DFT results

| Compound | Space group | Case | Method | Remark | Result |
|---|---|---|---|---|---|
| Ni$_2$Li$_3$SbO$_6$ | #12 | - | r2SCAN+U | - | RMS atomic displacement (Li, a axis, 298 K) 0.148 Å; rms displacement of Li along the b axis at 298 K 0.138 Å; rms vibrational amplitude of lithium in the c direction at 298 K 0.123 Å; RMS atomic displacement (Ni, a axis, 298 K) 0.060 Å; rms displacement of Ni along the b axis at 298 K 0.060 Å; rms vibrational amplitude of nickel in the c direction at 298 K 0.074 Å |
| cuspidine (Ca$_4$Si$_2$O$_7$F$_2$) | - | T/K = 300 | r2SCAN | - | frequency ω at which the normalized cumulative κ$_L$ reaches 50% 62 1/cm; frequency ω at which the normalized cumulative κ$_L$ reaches 90% 321 1/cm |
| SnLi$_2$TeO$_6$ | #34 | - | r2SCAN | - | root-mean-square displacement of Li along one axis at 298 K 0.133 Å; root-mean-square displacement of Sn along one axis at 298 K 0.063 Å; root-mean-square displacement of Te along one axis at 298 K 0.058 Å; root-mean-square displacement of O along one axis at 298 K 0.082 Å |
| SrV$_2$O$_{10}$P$_2$ | #43 | - | r2SCAN+U and HSE06 | - | stiffness matrix element C$_{44}$ 60.6 GPa; stiffness matrix element C$_{55}$ 98.4 GPa; stiffness matrix element C$_{66}$ 68.7 GPa |
| Ho$_3$LiGe$_2$O$_8$F$_2$ | #15 | T/K = 300 | r2SCAN | - | frequency ω at which the normalized cumulative κ$_L$ reaches 50% 47 1/cm; frequency ω at which the normalized cumulative κ$_L$ reaches 90% 128 1/cm |
| BaCa2Te3 | P-3m1 | at 600 K | r2SCAN+rVV10 | - | phonon frequency at 50% of cumulative κ$_{lat}$ (grain size 100 nm) 55 1/cm; phonon frequency at 90% of cumulative κ$_{lat}$ (grain size 100 nm) 93 1/cm |
| AuLaBaSe$_2$S | #63 | holes | HSE06 with spin–orbit coupling | - | Seebeck coefficient at 900 K and a carrier concentration of 1e+18 cm⁻³ 665 uV/K; Seebeck coefficient at 900 K and a carrier concentration of 1e+19 cm⁻³ 468 uV/K; Seebeck coefficient at 900 K and a carrier concentration of 1e+20 cm⁻³ 282 uV/K; Seebeck coefficient at 900 K and a carrier concentration of 1e+21 cm⁻³ 142 uV/K |
| MnB$_2$O$_4$ | #15 | - | r2SCAN+U and HSE06 | - | frequency of the most intense IR-active phonon 1001 1/cm; band strength A of the most intense IR absorption 1851 km/mol; combined IR intensity of all vibrational modes 6327 km/mol; highest polar longitudinal optical phonon frequency 1244 1/cm |
| GaGeSb | #164 | holes | r2SCAN with spin–orbit coupling | The undoped crystal's own electrons and holes change the coefficient by 10 μV/K or more up to 10²⁰ per cm³ at 300 K, up to 10²⁰ at 600 K and up to 10²⁰ at 900 K, and the second set's often at heavier doping and lower temperature too. Those values hang on the overlap, and on giving electrons and holes the same relaxation time. r2SCAN can close a real gap. HSE06 gives these bands no gap | Seebeck coefficient at 600 K and a carrier concentration of 1e+18 cm⁻³ 1 uV/K; Seebeck coefficient at 600 K and a carrier concentration of 1e+19 cm⁻³ 3 uV/K; Seebeck coefficient at 600 K and a carrier concentration of 1e+20 cm⁻³ 28 uV/K; Seebeck coefficient at 600 K and a carrier concentration of 1e+21 cm⁻³ 50 uV/K |
| Ti2GeO6 | P42/mnm | - | r2SCAN with spin–orbit coupling | - | intrinsic Seebeck coefficient at 900 K with DOS scattering -85 uV/K |
| BiVO$_5$P | #2 | - | r2SCAN+U and HSE06 | - | frequency of the most intense IR-active phonon 976 1/cm; band strength A of the most intense IR absorption 1438 km/mol; combined IR intensity of all vibrational modes 6377 km/mol; highest polar longitudinal optical phonon frequency 1123 1/cm |
| Ba4InTaO8 | Cmmm | electrons | HSE06 with spin–orbit coupling | - | peak τ-scaled power factor σS²/τ at 300 K 6.6 ×10¹⁰ W/(m K² s); peak τ-scaled power factor σS²/τ at 600 K 20 ×10¹⁰ W/(m K² s); peak τ-scaled power factor σS²/τ at 900 K 31 ×10¹⁰ W/(m K² s) |